BGa3Al4N8 (P3m1)
functional: DFT-LDA
cell volume per atom: 10.2 Å3/atom

MgMnNi4Au2N2 (I4/mmm)
functional: HISS
remark: not the ground state
total magnetic moment per atom: 0.57 Bohr magnetons per atom

Cs2SrZn2SeS3 (Cm)
functional: GGA-PBEsol
orientationally averaged electronic relative permittivity εr,∞: 4.790
directionally averaged long-wavelength refractive index: 2.189

rhombohedral Ba2BiTaO6, at 20 GPa
functional: r²SCAN
remark: without LO-TO splitting
top zone-centre optical mode: 875 1/cm

discandium trisulfide (P2_1/m)
functional: GGA-PBEsol
maximum phonon frequency at Γ (simulation cell): 379.2 1/cm

B2Al4P5As (P3m1), -0.75% biaxial strain in the (0001) plane
functional: GGA-PBEsol
remark: without LO-TO splitting
top zone-centre optical mode: 706 1/cm

HfSSe (P3m1), -1.6% biaxial strain in the (0001) plane
functional: HSE06+D3(BJ)
cell volume per atom: 21.6 Å3/atom

Nb2CrMn (Fm-3m), +2% uniaxial strain along [001], other dimensions held
functional: PET-OMat-S (machine-learned potential)
strain energy Es: 5.950 meV/atom
uniaxial stress (+ tensile, − compressive): 6.340 GPa